* platinum silicide (Pnma, orthorhombic), randomly placed interstitial O atoms, 12.0 per 100 lattice sites: DFT-PBEsol (remark: the perfect host distorts too; part may come from the host's own distortion; the lattice partly rebuilt itself on relaxing; a cell changed shape, which a film might not allow; not fully relaxed) root-mean-square displacement of atoms from their ideal lattice positions 0.64 angstrom, largest principal strain against the perfect crystal at equal volume (in any cell, uncertain by up to 2 points) 6.5 %, average interstitial–Si coordination number 2.1, average interstitial–Pt coordination number 0.2
* cobalt monosilicide (P2$_{1}$3, cubic), randomly placed interstitial H atoms, 3.1 per 100 lattice sites: DFT-PBEsol root-mean-square displacement of atoms from their ideal lattice positions 0.03 angstrom, largest principal strain against the perfect crystal at equal volume (in any cell, uncertain by up to 2 points) 0.0 %, average interstitial–Co coordination number 3, average interstitial–Si coordination number 1.2
* copper dialuminide (I4/mcm, tetragonal), randomly placed interstitial N atoms, 11.9 per 100 lattice sites: DFT-PBEsol (remark: a cell changed shape, which a film might not allow) root-mean-square displacement of atoms from their ideal lattice positions 0.11 angstrom, largest principal strain against the perfect crystal at equal volume (in any cell, uncertain by up to 2 points) 3.3 %, average interstitial–Al coordination number 4
* titanium disilicide (Fddd, orthorhombic), randomly placed interstitial N atoms, 11.9 per 100 lattice sites: DFT-PBEsol (remark: a cell changed shape, which a film might not allow) root-mean-square displacement of atoms from their ideal lattice positions 0.22 angstrom, largest principal strain against the perfect crystal at equal volume (in any cell, uncertain by up to 2 points) 4.5 %, average interstitial–Si coordination number 2, average interstitial–Ti coordination number 1.4
* aluminum (Fm$\bar{3}$m, cubic), randomly placed interstitial B atoms, 2.9 per 100 lattice sites: DFT-PBEsol root-mean-square displacement of atoms from their ideal lattice positions 0.07 angstrom, largest principal strain against the perfect crystal at equal volume (in any cell, uncertain by up to 2 points) 0.2 %, average interstitial–Al coordination number 6
* Al$_{3}$Ni$_{2}$ (P$\bar{3}$m1, trigonal), randomly placed Al vacancies, 6.0 per 100 lattice sites, or 10% of the Al sites: DFT-PBEsol root-mean-square displacement of atoms from their ideal lattice positions 0.12 angstrom, largest principal strain against the perfect crystal at equal volume (in any cell, uncertain by up to 2 points) 0.9 %
* tantalum nitride (P$\bar{6}$m2, hexagonal), randomly placed Al atoms on Ta sites, 5.9 per 100 lattice sites, or 12% of the Ta sites: DFT-PBEsol root-mean-square displacement of atoms from their ideal lattice positions 0.03 angstrom, largest principal strain against the perfect crystal at equal volume (in any cell, uncertain by up to 2 points) 0.4 %
* vanadium disilicide (P6$_{2}$22, hexagonal), antisite disorder, long-range order parameter 0.50, where 1 is ordered and 0 random: DFT-PBEsol (remark: the lattice partly rebuilt itself on relaxing; a cell changed shape, which a film might not allow) root-mean-square displacement of atoms from their ideal lattice positions 0.43 angstrom, largest principal strain against the perfect crystal at equal volume (in any cell, uncertain by up to 2 points) 4.1 %
* lithium aluminide (Fd$\bar{3}$m, cubic), randomly placed Li atoms on Al sites, 6.2 per 100 lattice sites, or 12% of the Al sites: DFT-PBEsol root-mean-square displacement of atoms from their ideal lattice positions 0.04 angstrom, largest principal strain against the perfect crystal at equal volume (in any cell, uncertain by up to 2 points) 0.3 %
* ruthenium aluminide (Pm$\bar{3}$m, cubic), randomly placed interstitial H atoms, 11.8 per 100 lattice sites: DFT-PBEsol root-mean-square displacement of atoms from their ideal lattice positions 0.07 angstrom, largest principal strain against the perfect crystal at equal volume (in any cell, uncertain by up to 2 points) 0.2 %, average interstitial–Al coordination number 2, average interstitial–Ru coordination number 2
* Ru$_{2}$Si (Pnma, orthorhombic), antisite disorder, long-range order parameter 0.74, where 1 is ordered and 0 random: DFT-PBEsol root-mean-square displacement of atoms from their ideal lattice positions 0.23 angstrom, largest principal strain against the perfect crystal at equal volume (in any cell, uncertain by up to 2 points) 1.8 %
* purple plague (Fm$\bar{3}$m, cubic), randomly placed Al atoms on Au sites, 5.8 per 100 lattice sites, or 17% of the Au sites: DFT-PBEsol root-mean-square displacement of atoms from their ideal lattice positions 0.04 angstrom, largest principal strain against the perfect crystal at equal volume (in any cell, uncertain by up to 2 points) 0.4 %
* RhAl (Pm-3m), randomly placed Cl atoms on Rh sites, 6.1 per 100 lattice sites, or 12% of the Rh sites: DFT-PBEsol (remark: many defects may have changed form on relaxing) root-mean-square displacement of atoms from their ideal lattice positions 0.24 angstrom, largest principal strain against the perfect crystal at equal volume (in any cell, uncertain by up to 2 points) 1.4 %
* cobalt disilicide (Fm$\bar{3}$m, cubic), randomly placed C atoms on Si sites, 5.8 per 100 lattice sites, or 9% of the Si sites: DFT-PBEsol (remark: many defects may have changed form on relaxing; not fully relaxed) root-mean-square displacement of atoms from their ideal lattice positions 0.31 angstrom, largest principal strain against the perfect crystal at equal volume (in any cell, uncertain by up to 2 points) 1.7 %
* AlCu$_{3}$ (Pmmn, orthorhombic), randomly placed Al vacancies, 6.2 per 100 lattice sites, or 25% of the Al sites: DFT-PBEsol root-mean-square displacement of atoms from their ideal lattice positions 0.05 angstrom, largest principal strain against the perfect crystal at equal volume (in any cell, uncertain by up to 2 points) 0.5 %
* zirconium nitride (Fm$\bar{3}$m, cubic), randomly placed O atoms on N sites, 5.8 per 100 lattice sites, or 12% of the N sites: DFT-PBEsol root-mean-square displacement of atoms from their ideal lattice positions 0.04 angstrom, largest principal strain against the perfect crystal at equal volume (in any cell, uncertain by up to 2 points) 0.2 %
* nickel monosilicide (Pnma, orthorhombic), randomly placed interstitial H atoms, 12.0 per 100 lattice sites: DFT-PBEsol root-mean-square displacement of atoms from their ideal lattice positions 0.07 angstrom, largest principal strain against the perfect crystal at equal volume (in any cell, uncertain by up to 2 points) 1.2 %, average interstitial–Si coordination number 2, average interstitial–Ni coordination number 3
* tantalum (Im$\bar{3}$m, cubic), randomly placed Si atoms on Ta sites, 3.0 per 100 lattice sites: DFT-PBEsol root-mean-square displacement of atoms from their ideal lattice positions 0.04 angstrom, largest principal strain against the perfect crystal at equal volume (in any cell, uncertain by up to 2 points) 0.3 %
* nickel monoaluminide (Pm$\bar{3}$m, cubic), randomly placed interstitial O atoms, 6.1 per 100 lattice sites: DFT-PBEsol (remark: not fully relaxed) root-mean-square displacement of atoms from their ideal lattice positions 0.18 angstrom, largest principal strain against the perfect crystal at equal volume (in any cell, uncertain by up to 2 points) 0.5 %, average interstitial–Al coordination number 2.2, average interstitial–Ni coordination number 2
* HfN (Fm-3m), randomly placed Cl atoms on N sites, 12.0 per 100 lattice sites, or 24% of the N sites: DFT-PBEsol (remark: the lattice partly rebuilt itself on relaxing; a cell changed shape, which a film might not allow; not fully relaxed) root-mean-square displacement of atoms from their ideal lattice positions 0.34 angstrom, largest principal strain against the perfect crystal at equal volume (in any cell, uncertain by up to 2 points) 8.9 %
* tungsten disilicide (I4/mmm, tetragonal), randomly placed Si vacancies, 3.2 per 100 lattice sites, or 5% of the Si sites: DFT-PBEsol root-mean-square displacement of atoms from their ideal lattice positions 0.06 angstrom, largest principal strain against the perfect crystal at equal volume (in any cell, uncertain by up to 2 points) 1.1 %
* trititanium aluminide (P6$_{3}$/mmc, hexagonal), antisite disorder, long-range order parameter 0.75, where 1 is ordered and 0 random: DFT-PBEsol root-mean-square displacement of atoms from their ideal lattice positions 0.05 angstrom, largest principal strain against the perfect crystal at equal volume (in any cell, uncertain by up to 2 points) 0.5 %
* Al3Nb (I4/mmm), randomly placed Nb atoms on Al sites, D022 structure, 3.1 per 100 lattice sites, or 4% of the Al sites: DFT-PBEsol root-mean-square displacement of atoms from their ideal lattice positions 0.04 angstrom, largest principal strain against the perfect crystal at equal volume (in any cell, uncertain by up to 2 points) 0.7 %
* Pd2Al3 (P-3m1), antisite disorder, long-range order parameter 0.75, where 1 is ordered and 0 random: DFT-PBEsol root-mean-square displacement of atoms from their ideal lattice positions 0.36 angstrom, largest principal strain against the perfect crystal at equal volume (in any cell, uncertain by up to 2 points) 0.6 %
* molybdenum (Im$\bar{3}$m, cubic), randomly placed interstitial B atoms, 3.0 per 100 lattice sites: DFT-PBEsol root-mean-square displacement of atoms from their ideal lattice positions 0.12 angstrom, largest principal strain against the perfect crystal at equal volume (in any cell, uncertain by up to 2 points) 0.5 %, average interstitial–Mo coordination number 6
* Al5W (P6322), randomly placed Al vacancies, 6.2 per 100 lattice sites, or 8% of the Al sites: DFT-PBEsol (remark: many defects may have changed form on relaxing) root-mean-square displacement of atoms from their ideal lattice positions 0.27 angstrom, largest principal strain against the perfect crystal at equal volume (in any cell, uncertain by up to 2 points) 0.9 %
* Al3Sc (Pm-3m), randomly placed Sc atoms on Al sites, 12.0 per 100 lattice sites, or 16% of the Al sites: DFT-PBEsol root-mean-square displacement of atoms from their ideal lattice positions 0.10 angstrom, largest principal strain against the perfect crystal at equal volume (in any cell, uncertain by up to 2 points) 0.2 %
* ditantalum nitride (P$\bar{3}$m1, trigonal), randomly placed S atoms on N sites, 12.1 per 100 lattice sites, or 36% of the N sites: DFT-PBEsol root-mean-square displacement of atoms from their ideal lattice positions 0.17 angstrom, largest principal strain against the perfect crystal at equal volume (in any cell, uncertain by up to 2 points) 1.0 %
* Rh$_{2}$Si (Pnma, orthorhombic), randomly placed Rh vacancies, 6.2 per 100 lattice sites, or 9% of the Rh sites: DFT-PBEsol (remark: the perfect host distorts too) root-mean-square displacement of atoms from their ideal lattice positions 0.14 angstrom, largest principal strain against the perfect crystal at equal volume (in any cell, uncertain by up to 2 points) 1.8 %
* ruthenium (P6$_{3}$/mmc, hexagonal), randomly placed interstitial H atoms, 6.2 per 100 lattice sites: DFT-PBEsol root-mean-square displacement of atoms from their ideal lattice positions 0.03 angstrom, largest principal strain against the perfect crystal at equal volume (in any cell, uncertain by up to 2 points) 0.1 %, average interstitial–Ru coordination number 6
* OsSi (Pm-3m), antisite disorder, long-range order parameter 0.75, where 1 is ordered and 0 random: DFT-PBEsol (remark: the lattice partly rebuilt itself on relaxing) root-mean-square displacement of atoms from their ideal lattice positions 0.35 angstrom, largest principal strain against the perfect crystal at equal volume (in any cell, uncertain by up to 2 points) 2.6 %
* TaC (Fm-3m), randomly placed W atoms on Ta sites, 2.9 per 100 lattice sites, or 6% of the Ta sites: DFT-PBEsol root-mean-square displacement of atoms from their ideal lattice positions 0.01 angstrom, largest principal strain against the perfect crystal at equal volume (in any cell, uncertain by up to 2 points) 0.2 %